Task: estimate the a relaxation time of 10 fs in r2SCAN result for GaInZnS4 (#82) (temperature: 300, doping: 19).
Answer: doping-optimized n-type power factor at 300 K for a 10 fs scattering time 2.0 μW/(cm K²) and p-type power factor maximised over carrier concentration at 300 K for a 10 fs scattering time 26.5 μW/(cm K²)